DFT results

Q: What does r2SCAN+D4 give for Bi2Te3 (space group R-3m)?
A: The theoretical band gap is 0.47 eV.
Measurements on Bi2Te3 (R-3m) find a band gap of 0.15 eV (tellurobismuthite).

Task: estimate the BLYP result for TaSi₃C₄ (space group P4̄3m).
Answer: theoretical band gap 0.00 eV

Task: estimate the HSEsol result for the (112̄0) surface plane of InAl₂P₂As (space group P3m1) (d_slab = 8.0 Å).
Answer: theoretical band gap 1.92 eV

Q: What does optB88-vdW give for the (112̄0) surface plane of CoAg (space group P6̄m2) (d_slab = 7.9 Å)?
A: The theoretical band gap is 0.00 eV.